{"formula": "In2GaAs3", "sg": "I-4m2, #119", "case": "P_As center (next to 2 Ga and 2 In), 1 out of 15", "xc": "DFT (PBE)", "remark": "doubtful: it includes the strain energy of another functional's geometry", "energy of substitution [eV]": 0.04}
{"formula": "VSSe", "sg": "P63mc, #186", "case": "P_S center, 1 out of 8", "xc": "MACE-MPA-0 (machine-learned potential)", "remark": "doubtful: it includes the strain energy of another functional's geometry", "energy of substitution [eV]": 1.18}
{"formula": "Zr3PtS4Te4", "sg": "Pm", "case": "As substituting for S (site 1 of 4), 1 in 8", "xc": "r2SCAN+D3(BJ)", "energy of substitution [eV]": 1.85}
{"formula": "MoNiSi", "sg": "F-43m", "case": "Pd substituting for Ni, 1 in 8", "xc": "PET-OMat-S (machine-learned potential)", "energy of substitution [eV]": 0.42}
{"formula": "InGa2Al3P6", "sg": "Pm, #6", "case": "Ge_Ga center (site 2 of 2), 1 out of 4", "xc": "PET-OMAD-S (machine-learned potential)", "energy of substitution [eV]": 0.88}
{"formula": "Cd3HgSeTe3", "sg": "R3m, #160", "case": "Cl_Se center, 1 out of 4", "xc": "DFT (PBEsol)", "remark": "doubtful: it includes the strain energy of another functional's geometry", "energy of substitution [eV]": 0.30}
{"formula": "Zr2AlC MAX phase", "sg": "P63/mmc", "case": "N substituting for C, 1 in 8", "xc": "SevenNet-l3i5 (machine-learned potential)", "energy of substitution [eV]": -1.78}
{"formula": "Ge6STe5", "sg": "P1, #1", "case": "Ga_Ge center (site 4 of 6), 1 out of 12", "xc": "AM05", "remark": "doubtful: it includes the strain energy of another functional's geometry", "energy of substitution [eV]": -0.11}
{"formula": "ZrNCl", "case": "Se substituting for Cl in a sheet, 1 in 8", "xc": "MACE-MPA-0 (machine-learned potential)", "energy of substitution [eV]": 1.78}
{"formula": "Y4P2S3", "sg": "P-6m2, #187", "case": "F_S center, 1 out of 9", "xc": "SevenNet-0 (machine-learned potential)", "energy of substitution [eV]": -3.32}
{"formula": "4H-SiC", "sg": "P63mc, #186", "case": "P_C center (site 1 of 2), 1 out of 16", "xc": "PBE+D3(BJ)", "remark": "doubtful: it includes the strain energy of another functional's geometry", "energy of substitution [eV]": 2.73}
{"formula": "LaTi2BiO6", "sg": "R32, #155", "case": "N_O center (3-fold site), 1 out of 18", "xc": "DFT (r2SCAN)", "energy of substitution [eV]": 2.18}
{"formula": "cubic antiperovskite Na3OCl", "case": "S_Cl center, 1 out of 8", "xc": "DFT (r2SCAN)", "energy of substitution [eV]": 2.52}
{"formula": "HgReO3", "sg": "Pm-3m, #221", "case": "In_Re center, 1 out of 8", "xc": "r2SCAN+D3(BJ)+SOC", "remark": "doubtful: it includes the strain energy of another functional's geometry", "energy of substitution [eV]": -0.35}
{"formula": "NaAgSc2Te4", "sg": "P4/mmm, #123", "case": "Br_Te center (next to 2 Ag and 4 Sc), 1 out of 16", "xc": "DFT (PBE)", "energy of substitution [eV]": -0.22}
{"formula": "PbSnSSe", "sg": "Pmm2, #25", "case": "Bi_Se center, 1 out of 8", "xc": "DFT (PBE)", "remark": "doubtful", "energy of substitution [eV]": 1.72}
{"formula": "Sn5Ge2Si5", "sg": "Pmm2, #25", "case": "As_Si center (site 4 of 5), 1 out of 10", "xc": "DFT (r2SCAN)", "remark": "doubtful: it includes the strain energy of another functional's geometry", "energy of substitution [eV]": 0.13}
{"formula": "Sc2AlN3", "sg": "Cmc21, #36", "case": "B_Al center, 1 out of 6", "xc": "DFT (PBEsol)", "energy of substitution [eV]": 1.93}
{"formula": "TiPtSe2Te2", "case": "Sb_Te center (next to 3 Ti) in a sheet, 1 out of 8", "xc": "DFT (r2SCAN)", "energy of substitution [eV]": 1.25}
{"formula": "Ga2AlAs3", "sg": "Imm2", "case": "Fe substituting for Ga, 1 in 10", "xc": "MACE-MPA-0 (machine-learned potential)", "energy of substitution [eV]": 1.58}
{"formula": "TiP2O7", "sg": "Pa-3", "case": "As substituting for P, 1 in 8", "xc": "DFT (PBEsol)", "remark": "doubtful", "energy of substitution [eV]": 4.58}
{"formula": "Ta2Si", "sg": "I4/mcm, #140", "case": "Ni_Si center, 1 out of 8", "xc": "r2SCAN+rVV10", "energy of substitution [eV]": 0.40}
{"formula": "Sc3AlN4", "sg": "Cmmm", "case": "Ge substituting for N (next to 1 Al and 5 Sc), 1 in 16", "xc": "PET-MAD-S 1.6 (machine-learned potential)", "energy of substitution [eV]": 8.29}
{"formula": "LiSb", "sg": "P4/mmm, #123", "case": "Au_Li center, 1 out of 16", "xc": "DFT-LDA", "remark": "doubtful: it includes the strain energy of another functional's geometry", "energy of substitution [eV]": 1.44}
{"formula": "pyrite-type NiS2", "case": "Pt_Ni center, 1 out of 8", "xc": "DFT (PBEsol)", "energy of substitution [eV]": 0.49}
{"formula": "In4Ga3P6As", "sg": "Cm, #8", "case": "C_P center (site 5 of 6), 1 out of 12", "xc": "DFT (r2SCAN)", "energy of substitution [eV]": 3.33}
{"formula": "In5AlN6", "sg": "P3m1, #156", "case": "Si_In center (site 1 of 5), 1 out of 15", "xc": "DFT (PBE)", "remark": "doubtful", "energy of substitution [eV]": -2.35}
{"formula": "Ga3AlO6", "sg": "Cm, #8", "case": "Si_Ga center (site 3 of 3), 1 out of 9", "xc": "PET-OMAD-S+D3(BJ) (machine-learned potential)", "energy of substitution [eV]": -1.46}
{"formula": "Ge7Si5", "sg": "P1, #1", "case": "Bi_Ge center (next to 3 Ge and 1 Si), 1 out of 21", "xc": "DFT-LDA", "remark": "doubtful: it includes the strain energy of another functional's geometry", "energy of substitution [eV]": 1.45}
{"formula": "LaAu", "sg": "Cmcm, #63", "case": "K_La center, 1 out of 12", "xc": "DFT (PBEsol)", "energy of substitution [eV]": 1.62}
{"formula": "InGaAsSb", "sg": "R3m, #160", "case": "P_As center, 1 in every 7, with +1.5% equibiaxial strain parallel to (0001) in the ordered crystal's frame", "xc": "DFT (PBEsol)", "remark": "doubtful: it includes the strain energy of another functional's geometry", "energy of substitution [eV]": 0.06}
{"formula": "TiSnS2Se2", "sg": "P3m1", "case": "Ga substituting for Sn, 1 in 4", "xc": "optB88-vdW", "remark": "doubtful: it includes the strain energy of another functional's geometry", "energy of substitution [eV]": -0.05}